Calculated properties

| formula | system | theory | remark | result |
|---|---|---|---|---|
| H_i near the Al2SiO5/GaN(0001) interface | 3.9 Å into the GaN from interface 1, the Ga face, (0001), of GaN against Al2SiO5, bonded to 1 N at charge +1, bonded to 3 Ga at charge -1 | TASK | one site in one model; a metastable level in HSE06; the H stays a proton, with its electrons on the stack's own atoms; its depth differs with its charge; the same calculation in HSE06 missed its lab check | E(0/-1) − E_V, with E_V of GaN 1.56 eV |
| a Ga vacancy near the interface of SiO2 on the polar faces of GaN | 0.6 Å into the GaN from interface 1, the Ga face, (0001), of GaN against SiO2, at a site bonded to 3 N + 1 O | HSE06 hybrid DFT | one site in one model; a metastable level; includes a wider rearrangement of the stack; the carrier is trapped on other atoms nearby; this method missed its lab check | E(+2/+1) − E_V, with E_V of GaN 0.69 eV; distance below the GaN CBM of the Fermi level at which charge states +2 and +1 have equal formation energy 2.52 eV; Fermi level above the amorphous SiO2 VBM at which charge states +2 and +1 have equal formation energy 1.73 eV; energy from the +2/+1 transition level up to the amorphous SiO2 CBM 5.74 eV; E(+1/0) − E_V, with E_V of GaN 3.04 eV; distance below the GaN CBM of the Fermi level at which charge states +1 and 0 have equal formation energy 0.17 eV |
| V_N near the Si3N4/GaN interface on the polar faces of GaN | 1.4 Å into the GaN from interface 1, the Ga face, (0001), of GaN against Si3N4 | r2SCAN meta-GGA | one site in one model; a metastable level in HSE06; the defect moves or rebonds away from this site; the same calculation in HSE06 missed its lab check | E(0/-1) − E_V, with E_V of GaN 1.60 eV |
| C at the Ga site near the GaN(0001) interface with Al2O3 on top | 1.3 Å into the GaN from interface 1, the Ga face, (0001), of GaN against Al2O3 | TASK | one site in one model; a metastable level in HSE06; includes a wider rearrangement of the stack; the same calculation in HSE06 missed its lab check | E(-1/-2) − E_V, with E_V of GaN 2.62 eV; E(-2/-3) − E_V, with E_V of GaN 2.75 eV |
| H_i near the HfO2/GaN(0001) interface | 1.3 Å into the amorphous HfO2 from interface 1, the Ga face, (0001), of GaN against HfO2, bonded to 1 O at charge +1, bonded to 2 Hf at charge -1 | HSE06 hybrid DFT | one site in one model; includes a wider rearrangement of the stack; not converged with the cell's size; this method missed its lab check | E(+1/-1) − E_V, with E_V of GaN 3.06 eV; distance below the GaN CBM of the Fermi level at which charge states +1 and -1 have equal formation energy 0.15 eV; Fermi level above the amorphous HfO2 VBM at which charge states +1 and -1 have equal formation energy 4.04 eV; energy from the +1/-1 transition level up to the amorphous HfO2 CBM 1.51 eV |
| a Ga vacancy near the interface of pseudomorphic Al0.5Ga0.5N on GaN(0001) | 3.6 Å into the GaN from interface 1, the Ga face, (0001), of GaN against Al0.5Ga0.5N, at a site bonded to 4 N | HISS | one site in one model; a metastable level in HSE06; a broken-symmetry spin state; the same calculation in HSE06 missed its lab check | E(+1/0) − E_V, with E_V of GaN 1.26 eV |